DFT-PBEsol predicts that the (100) surface of Mg₃Ge₂ (space group P4₃2₁2) (8.0 Å film) has a work function Φ of 3.82 eV.

MVS predicts that the (001) surface of scheelite-type RbO₄I (6.5 Å film) has an electron affinity (EA) of 4.05 eV.

hybrid DFT (HSE06) predicts that the (110) surface of ordered Si₀.₅Sn₀.₅ (space group I2₁3) (10.1 Å film, hydrogen-capped) has a calculated energy gap of 0.51 eV.

SCAN+rVV10 predicts that a neutral Ca-on-Pd antisite (site 2 of 2) in Ca5Pd2Ge (space group Fmmm) (32-atom cell, from the pure elements) (remark: doubtful: it includes the strain energy of another functional's geometry) has a ΔEf of 3.48 eV.

hybrid DFT (HSE06) gives the (110) surface of Ca₂ZnO₃ (space group Cmc2₁) (11.2 Å film) (remark: doubtful: the cells may differ in a second way, such as a distortion that only some of them made, so their differences needn't come from the stated change) a calculated energy gap of 3.08 eV.

hybrid DFT (HSE06) gives ordered Ag₂HgSi₀.₅Ge₀.₅S₃Te (space group Pm) a ρ of 5.747 g cm⁻³, an average nearest-neighbour interatomic distance of 2.374 angstrom, a lattice parameter a of 7.197 angstrom, a lattice constant b of 8.054 angstrom, a lattice constant c of 7.351 angstrom and a lattice parameter β (conventional cell) of 110.5 deg.

r2SCAN+SOC predicts that a neutral Sn monovacancy (VSn) (next to 6 Te) in Sn₂AsTe (space group P3̄m1) (36-atom cell, from the pure elements) (remark: doubtful: it includes the strain energy of another functional's geometry) has a ΔEf of 0.20 eV.

DFT (LDA) predicts that the (010) surface of CdHg₄ZnS₆ (space group Cm) (12.2 Å film) (remark: doubtful: it includes the strain energy of another functional's geometry) has a surface formation energy of 0.36 J m⁻².

DFT-PBEsol gives the (100) surface of SmSF (space group P4/nmm) (9.6 Å film) an average nearest-neighbour interatomic distance of 2.507 angstrom, a z_max − z_min of the slab's atomic positions of 9.611 angstrom and a shortest interatomic distance of 2.249 angstrom.

DFT-PBEsol gives the (101) surface of Sc₅RhAg₄ (space group P4/mmm) (6.5 Å film) (remark: doubtful) a density of states within about 0.2 eV of the Fermi energy of 1.026 states/eV per atom.

r2SCAN+D3(BJ) gives a neutral Li interstitial in HfNbPtS6 (space group P3m1) (36-atom cell) a largest displacement of a host atom of 0.169 angstrom.

DFT-PBEsol gives a substitutional Cd impurity at the In site (CdIn) in InAu₂Bi (space group Pmmn) (1 in 8) a substitutional energy of 0.28 eV.